{"formula": "amorphous phase of In-Ga-Zn-O with 4:2:3 cation stoichiometry", "case": "In atom (bonded to 4 O; 2.86 Å from the defect) at an O vacancy holding one H (charge -1; as H on metal; the missing O was bonded to 1 In, 1 Ga and 1 Zn; nearest metals Zn at 1.8 Å, In at 1.8 Å, In at 2.8 Å, In at 2.9 Å and Ga at 3.1 Å)", "xc": "LAK on r2SCAN geometries", "remark": "such values missed their lab check, which had only other elements; a learned potential made the glass; metals trap two of the electrons, and in HSE06 such forms are almost never as stable as charge +1", "quadrupole coupling C_Q of ¹¹⁵In [MHz]": 300}
{"formula": "ordinary Zn–O bond in the vicinity of the interface of amorphous HfO2 on amorphous InGaZn4O7", "case": "0.2 Å into the amorphous HfO2 from interface 1, total charge 0, reaction: among the atoms of Zn-O + H2O, a step that breaks O-Hf and O-H and forms Ga-O, Zn-O, Zn-O, O-Hf and O-H", "xc": "HISS", "remark": "one path at one site in one model; an end point may not be fully relaxed; not checked against measurements", "energy of the initial state relative to the neutral site alone and H2O in the gas [eV]": -0.08}
{"formula": "amorphous phase of In-Ga-Zn-O with 5:1:3 cation stoichiometry", "case": "O atom (bonded to 2 In, 1 Ga and 1 Zn; 2.94 Å from the defect) at an O vacancy holding one H (charge +1; as H on metal; the missing O was bonded to 1 Ga and 2 Zn; nearest metals Ga at 1.8 Å, Zn at 2.0 Å, Zn at 2.3 Å, Zn at 2.9 Å and Zn at 3.2 Å)", "xc": "LAK on r2SCAN geometries", "remark": "such values missed their lab check; a learned potential made the glass", "quadrupole coupling C_Q of ¹⁷O [MHz]": 1.99}
{"formula": "an adlayer of cod on Ir(111)", "case": "1.03 nm² cell, cod: 1,5-cyclooctadiene", "xc": "rev-vdW-DF2", "remark": "not checked against measurements; at best metastable in rev-vdW-DF2; a forced packing, past saturation", "mean adsorption energy per adsorbate (negative if bound) (4.8 per nm²) [eV]": 0.74}
{"formula": "amorphous Ga2O3", "case": "O atom (bonded to 3 Ga at 1.88 to 1.90 Å), defect-free, quenched sample 4", "xc": "HSE06 on r2SCAN geometries", "remark": "such values missed their lab check; a learned potential made the glass", "quadrupole coupling C_Q of ¹⁷O [MHz]": 6.00}
{"formula": "h-BN-like bulk AlN (layers kept flat) with 8.33% cation-site Be and 8.33% anion-site O substitution", "case": "zero stress, one Al44Be4N44O4 special quasirandom structure (SQS)", "xc": "r²SCAN", "remark": "the same calculation in HSE06 missed its lab check", "computed band gap (counting any defect levels) [eV]": 4.02}
{"formula": "the gas-phase reaction Mo(iPr)Cl5 → MoCl5 + iPr", "xc": "CCSD(T)//PBE0-D3(BJ)", "bond dissociation enthalpy at 298 K [kJ/mol]": 82.0}
{"formula": "amorphous In-Ga-Zn oxide (In:Ga:Zn = 1:3:2)", "case": "Ga atom (neighbours O at 1.82, 1.85 and 1.86 Å; nearest metal Ga at 3.04 Å; 1.83 Å from the defect) with the most spin in its sphere at an O vacancy holding one H (charge 0; as H on metal; the missing O was bonded to 1 Ga and 3 Zn; nearest metals Zn at 1.4 Å, Ga at 1.8 Å, Ga at 3.2 Å, Zn at 3.4 Å and Ga at 3.6 Å)", "xc": "HSE06 on r2SCAN geometries", "remark": "a learned potential made the glass; this form is never the stable one in HSE06", "net s spin on the atom (in its PAW sphere) [electrons]": 0.085, "net p spin on the atom (in its PAW sphere) [electrons]": 0.106, "net d spin on the atom (in its PAW sphere) [electrons]": 0.010}
{"formula": "CsCl-structure RuAl(110) / 7-plane N-terminated rock-salt TiN(111) / CsCl-structure RuAl(110)", "case": "lowest layer named first, shared in-plane supercell holding 6:10:6 surface cells, peak strain 1.6%, angle between close-packed rows across the lower interface 19°, across the upper 19°", "xc": "r2SCAN + Landauer transport", "remark": "this method missed its lab check on sharp joins of pure metals; an idealized interface; it has moments that may be an artifact", "specific resistance [fΩ m²]": 2.56, "mean electron reflection probability [%]": 77.7, "Landauer conductance per area [×10¹⁵ S/m²]": 0.3041}
{"formula": "gas-phase reaction LaCp2(OiPr) → LaCp2 + OiPr", "xc": "a collision-limit estimate on r2SCAN-D4//PBE0-D3(BJ)", "remark": "not checked against measurements", "log10 of an upper bound on the high-pressure rate constant in s⁻¹ (200 °C)": -32.3, "log10 of an upper bound on the high-pressure rate constant in s⁻¹ (300 °C)": -23.5, "log10 of an upper bound on the high-pressure rate constant in s⁻¹ (400 °C)": -17.3}
{"formula": "formation of SiH2CH3* and an adsorbed hydrogen atom from SiH3CH3* on silicon-terminated C49-type TiSi2(021) (Miller indices for a < c < b)", "xc": "rev-vdW-DF2", "remark": "DFT didn't follow the whole path", "Si-H distance in the transition state (breaking bond) [Å]": 1.90, "magnitude of the transition state's imaginary frequency (rigid slab) [cm-1]": 242, "net Bader charge on the adsorbate in the transition state [e]": -0.56, "zero-point correction to the forward barrier [eV]": -0.07}
{"formula": "Rh(CH2CHCH2)(CO)2 + CH3CH2I → Rh(CH2CHCH2)(C2H5)I(CO)2 (gas phase, oxidative addition)", "xc": "r2SCAN-D4//ωB97X-D3(BJ)", "remark": "the same calculation in ωB97M-V missed its lab check on activation energies; backside and radical paths weren't searched", "activation enthalpy at 298 K (from separated reactants, singlet path) [kJ/mol]": 120.8}
{"formula": "reaction CoH(PF3)4(g) + 2 Al(CH3)2Cl(g) → CoAl(s) + Al(CH3)Cl2(g) + 4 PF3(g) + 2 CH3(g) + CH4(g)", "xc": "ωB97M-V with measured sublimation enthalpies and rev-vdW-DF2's formation energy of the solid", "remark": "this method missed its lab check", "reaction enthalpy at 298 K [eV]": 2.76}
{"formula": "*Rh(C2H5)F → *Rh(C2H5) + *F on the Al/Rh-terminated RhAl(110) facet", "xc": "rev-vdW-DF2", "remark": "this method puts whole depositions too far uphill", "reaction energy (each species adsorbed separately) [eV]": -0.32}
{"formula": "asymmetric Σ11 (441)/(-2-25) [1-10] tilt grain boundary in face-centered cubic aluminum", "xc": "RPBE", "remark": "the same calculation in r2SCAN missed its lab check; a lower structure may exist", "grain boundary energy [J/m²]": 0.400}
{"formula": "Cu", "sg": "Fm-3m", "case": "Sc on Cu's site at the intrinsic stacking fault on (111)", "xc": "r²SCAN", "remark": "not checked against measurements", "segregation energy (on the site nearest the fault plane, negative if bound) [eV]": -0.049}